AuO (space group C2/c), (001) surface, 7.7 Å film by HSE06 (remark: doubtful: it includes the strain energy of another functional's geometry) -> surface energy σ 1.26 J/m^2